Calculated properties

A (11-20) film of ZnSe (about 8 Å thick) was studied in hybrid DFT (HSE06), where its E_vac − E_VBM equals 6.52 eV.
Within DFT (PBEsol), the (100) high-temperature tetragonal NbPO5 surface (t_film = 6.5 Å) is found to have an E_vac − E_VBM of 8.06 eV.
Within WC, the (010) SnPbSTe surface (space group Cm) (t_film = 4.4 Å) is found to have an E_vac − E_VBM of 4.75 eV.
the (11-20) Mg5S4Se surface (space group R3m) (t_film = 8.1 Å) was studied in DFT (PBEsol), where its E_vac − E_VBM equals 6.29 eV.
Within HSE06@PBE, the (100) InGaP2 surface (space group Pmn21) (t_film = 8.0 Å) is found to have an E_vac − E_VBM of 5.72 eV.
the (0001) Zn2Ti3O8 surface (space group R-3m) (t_film = 14.1 Å) was studied in DFT (LDA), where its E_vac − E_VBM equals 6.91 eV.
Within DFT (PBEsol), the (010) surface of In2AlP3 (space group Imm2) (6.1 Å film) is found to have an E_vac − E_VBM of 5.26 eV.
the (100) Sn2SSe surface (space group Pmn21) (t_film = 6.2 Å) was studied in DFT (PBEsol), where its E_vac − E_VBM equals 5.16 eV.